Calculated properties

- (10-10)-oriented hexagonal Mg₃RuPd₂Sn₃ surface in P-62m, 6.6 Å thick film: HISS N(E) within ~0.2 eV of EF 0.429 states/eV per atom
- (10-10)-oriented rhombohedral Bi₂SbTe surface in R-3m, 4.0 Å thick film: r2SCAN meta-GGA (remark: doubtful) N(E) within ~0.2 eV of EF 0.550 states/eV per atom
- (100)-oriented monoclinic Ta₂PtPd₄ surface in C2/m, 13.3 Å thick film: SOGGA N(E) within ~0.2 eV of EF 0.594 states/eV per atom
- (10-10)-oriented trigonal Mg₃RhAg₂ surface in P-3m1, 3.9 Å thick film: DFT (PBEsol) N(E) within ~0.2 eV of EF 0.326 states/eV per atom